DFT-HSE06 run on BN [F-43m], K migration by the interstitial mechanism, path: the lowest for long-range travel, charge +1 (remark: a rival form or path lies close; not checked against measurements) finished: minimum eigenvalue of ΔPij = Pij(saddle) − ⟨Pij(ground state)⟩, averaged over orientations, P being the elastic dipole tensor (positive for expansion) = -15.9 eV, middle principal value of the elastic dipole difference between the transition state and the orientational average of the ground state, positive for expansion = -11.8 eV, largest principal value of the saddle-point elastic dipole tensor relative to the orientationally averaged ground-state dipole tensor (positive for lattice expansion) = 44.3 eV
DFT-HSE06 run on AlN, Be_{Al}–C_{N} center, charge -1, spin 1/2, about C3v symmetry, nucleus: Al with 4 N at 1.89 to 1.93 Å, 2.94 Å from the atom with the most spin (remark: the isotropic part lacks core polarization) finished: ²⁷Al isotropic hyperfine coupling constant = -1.45 MHz, b(²⁷Al) = (A∥ − A_iso)/2 = 0.46 MHz
DFT-r2SCAN run on amorphous indium gallium zinc oxide with an atomic ratio of In:Ga:Zn = 1:4:1, In atom (neighbours O at 2.09, 2.11, 2.15, 2.23 and 2.25 Å; nearest metal Zn at 3.19 Å; 4.91 Å from the defect) at an O vacancy holding one H (charge 0; as H on metal; the missing O was bonded to 1 In and 2 Ga; nearest metals Ga at 1.7 Å, Ga at 1.9 Å, In at 2.4 Å, Ga at 3.4 Å and Zn at 3.5 Å) (remark: not checked against measurements; a learned potential made the glass; it may ionize in a larger cell; this method's Ga and In couplings were 30 to 70% too small in two measured radicals; the isotropic part lacks core polarization; this form is never the stable one in HSE06) finished: isotropic hyperfine constant A_iso of ¹¹⁵In = 253 MHz, principal ¹¹⁵In hyperfine coupling constant of least magnitude = 250 MHz, middle eigenvalue of the In-115 hyperfine matrix (ordered by magnitude) = 251 MHz, ¹¹⁵In hyperfine coupling tensor principal component (largest in magnitude) = 258 MHz
rev-vdW-DF2 run on reaction Rh(C2H4)2(acac)* + O* → Rh(C2H4)2* + CH3C(O)2CHC(CH3)O* on Rh(211) precovered with 7.9 O per nm², 1.78 nm² cell, acac: acetylacetonate (remark: this method missed its lab check on clean surfaces' barriers; the surface itself rearranges; the layer rearranges into a higher form than its reference, and a lower one may exist; the barrier may be too high, as the path starts above the reactants' lowest state; only an estimate, as no saddle converged) finished: ETS − EIS, with the reactants adsorbed separately as the initial state = 2.93 eV
DFT-HSE06 run on rutile SnO2 [P42/mnm], interstitial vanadium diffusion, path: the lowest for long-range travel along one line, charge +4 (remark: the supercell may bias an open shell's anisotropy; not checked against measurements) finished: biaxial strain sensitivity of the activation energy for migration, (001) plane, tension positive = -67 meV/%, strain coefficient of the migration energy under uniaxial tension along [100] = -14 meV/%
PBEsol on rescaled r2SCAN geometries run on single F atom inserted into amorphous Ta4N, one supercell, highest-energy transition state of the easiest percolating path, with Ta atoms at 1.99, 2.02 and 2.07 Å, ZPE not included (remark: not checked against measurements; for H in metallic glasses such barriers are mostly above the measured ones; a learned potential made the glass) finished: activation energy for permeation per atom relative to F2 gas = -0.88 eV
LAK on r2SCAN geometries run on amorphous indium gallium zinc oxide with an atomic ratio of In:Ga:Zn = 1:2:1, Ga atom (bonded to 4 O at 1.84 to 1.98 Å), pristine structure from quench run 5 (remark: such values missed their lab check; a learned potential made the glass) finished: ⁷¹Ga quadrupolar coupling constant C_Q = 24.1 MHz
DFT-r2SCAN run on baddeleyite-type HfO2, C_{O}–In_{Hf} center, energetically preferred configuration in each charge state (remark: the pair may not be bound; its two charges lie on unlike sites or axes; not checked against measurements) finished: charge-state transition level (0/-3) referenced to the VBM = 2.49 eV, pressure coefficient of ε(0/-3) − EV = 19 meV/GPa, rate of change with pressure of EC − ET for the (0/-3) level = -14 meV/GPa
DFT-r2SCAN run on F interstitial in amorphous In2O3, charge -1, as a fluoride ion, with F bonded to In at 2.20 Å, In at 2.27 Å, In at 2.45 Å, In at 2.48 Å (remark: a learned potential made the glass) finished: ω_max of the defect (harmonic, host fixed) = 370 cm-1, net atomic charge of that F from Bader analysis = -0.81 e
DFT-r2SCAN run on amorphous indium gallium zinc oxide with an atomic ratio of In:Ga:Zn = 3:1:1, Zn atom (bonded to 4 O; 2.37 Å from the defect) at interstitial H (charge +1; as a hydroxyl; nearest metals Zn at 2.4 Å, Zn at 2.4 Å, In at 2.7 Å, In at 2.9 Å and Ga at 3.0 Å) (remark: such values missed their lab check; a learned potential made the glass) finished: ⁶⁷Zn NMR quadrupolar coupling parameter C_Q = 6.9 MHz, ηQ = 0.68
rev-vdW-DF2 run on Si2Cl6 adsorbed on Si-terminated C54-TiSi2(111) precovered with 8.8 Br per nm², 1.36 nm² cell (remark: this method missed its lab check on clean surfaces; the surface itself rearranges; the layer rearranges into a lower form than its reference; the search may have missed a lower arrangement of the layer; may include a further rebuilding of the surface; the layer is metastable) finished: adsorption energy (negative values indicate binding) = -0.37 eV, weakening of adsorption relative to the clean surface (positive if weaker) = 0.13 eV
r2SCAN+rVV10 run on wurtzite GaN co-doped with Zn (25% of cation sites) and Ge (25% of cation sites), fully relaxed, single Ga24Zn12Ge12N48 SQS finished: volume per cation = 22.73 Å³, c/a ratio = 1.629, average internal parameter u = 0.3757
DD-r2SCAN run on beta-SiC, F_{C} center, total magnetization (μB): 0 for q = +3, 1 for q = +2 (remark: such values missed their lab check) finished: ΔE_rel at q = +3, initial geometry q = +2 = 0.21 eV, Huang–Rhys factor on the q = +3 potential energy surface, starting from the q = +2 structure = 3.0, effective harmonic phonon energy of the q = +3 potential energy curve in the +3/+2 configuration coordinate diagram = 56 meV, ΔE_rel at q = +2, initial geometry q = +3 = 0.18 eV, Huang–Rhys factor on the q = +2 potential energy surface, starting from the q = +3 structure = 2.6, effective harmonic phonon energy of the q = +2 potential energy curve in the +3/+2 configuration coordinate diagram = 50 meV
DD-r2SCAN + one-dimensional multiphonon theory with HSE06 coupling run on β-Ga2O3 [C2/m], V_{Ga}–H_{i} center, 4-fold O-coordinated Ga site, mean distance 1.84 Å, total magnetic moment 1 μB for q = -1 and 0 μB for q = -2, metastable configuration for q = -1 (remark: such values missed their lab check badly, and real capture can be far faster) finished: direct non-radiative multiphonon capture cross-section for electrons at 300 K, defect initially in charge state -1 = 1.8e-22 cm²
HSE06 on r2SCAN geometries run on GaAs [F-43m], substitutional Bi on the As site at the Ga core of the Lomer edge dislocation, Burgers vector 1/2⟨110⟩, line along ⟨110⟩, glide plane (001), core structure: 5/7 ring, one defect per 16.0 Å of line (remark: the same calculation in r2SCAN missed its lab check in Si; the crystal between the cell's cores is strongly sheared) finished: binding energy to the dislocation in charge state 0 (positive = attractive) = 1.07 eV
transition-state theory on PBEsol run on a single W adatom on two layers of pseudomorphic Pt on Ru(0001) (remark: not checked against measurements; the adatom is metastable, as it's lower once it enters or rearranges the surface; the added element's arrangement is assumed; the prefactor is assumed, and may be tenfold off; only a scale, as the barrier is under 3 kT) finished: k_hop per path along the easiest direction (T = 400 °C) = 9.5e+11 s⁻¹